We ran PBEsol on ordered Cd0.4Hg0.4Zn0.2S (Cm, #8) and found that its heat of formation is -0.49 eV/atom. When YIn3Sc4Te4 (I4mm, #107) is calculated with r²SCAN, the heat of formation is -0.57 eV/atom. When Sr2GaSi (Amm2, #38) is calculated with PET-OMAD-S (machine-learned potential), the heat of formation is -0.48 eV/atom. We ran MS-PBEl on ZrGeTe (P4/nmm, #129) and found that its heat of formation is -0.86 eV/atom. When GaAl4N5 (Immm) is calculated with PBEsol, the heat of formation is -1.15 eV/atom. We ran SevenNet-0 (machine-learned potential) on Ni2CuIn (Pmmm) and found that its heat of formation is -0.03 eV/atom. Experimentally, ZrSi (phase not stated) has a formation enthalpy of -154.9 kJ/mol. We ran PBEsol on ZrSi (F-43m) and found that its heat of formation is 0.48 eV/atom. When Nb2MoRu (P4/mmm, #123) is calculated with RPA@r2SCAN, the heat of formation is -0.28 eV/atom. When Ag2ZnSiS2Se2 (Fmm2) is calculated with MACE-MPA-0 (machine-learned potential), the heat of formation is -0.42 eV/atom. We ran PBEsol on Cd3Zn2Te5 (Imm2) and found that its heat of formation is -0.38 eV/atom. We ran SCAN on MnPbO3 (R-3, #148) (remark: doubtful: it includes the strain energy of another functional's geometry) and found that its heat of formation is -1.83 eV/atom. We ran WC on ZnCd5S4Te2 (P1, #1) (remark: doubtful: it includes the strain energy of another functional's geometry) and found that its heat of formation is -0.53 eV/atom. We ran LDA on HfTiC2 (P4/mmm) and found that its heat of formation is -0.96 eV/atom. When AlGeS2 (R-3m, #166) is calculated with OFR2, the heat of formation is -0.60 eV/atom. When K5AuP2 (R-3m, #166) is calculated with r²SCAN, the heat of formation is -0.49 eV/atom. We ran AM05 on MgZr3Ir2NiAl2 (Amm2) and found that its heat of formation is -0.69 eV/atom. When ordered Sr0.5Ca0.5PtGa (P-3m1, #164) is calculated with AM05, the heat of formation is -0.77 eV/atom. When Li3AgGe2O6 (P21, #4) is calculated with PBEsol+D3(BJ) (remark: doubtful: it includes the strain energy of another functional's geometry), the heat of formation is -1.65 eV/atom. When Y3Ir2Pd (P4/mmm, #123) is calculated with HSE06, the heat of formation is -0.98 eV/atom. When BaNi2As2 (P-3m1, #164) is calculated with r²SCAN, the heat of formation is -0.62 eV/atom. We ran r²SCAN on RbKPdH2 (I4mm) and found that its heat of formation is -0.30 eV/atom. When Sc4AuIn3 (P4/mmm, #123) is calculated with LDA (remark: doubtful: it includes the strain energy of another functional's geometry), the heat of formation is -0.58 eV/atom. We ran optB88-vdW on MgRhAgGa (F-43m, #216) and found that its heat of formation is -0.36 eV/atom. When AlSbO4 (P3121, #152) is calculated with LDA, the heat of formation is -1.95 eV/atom.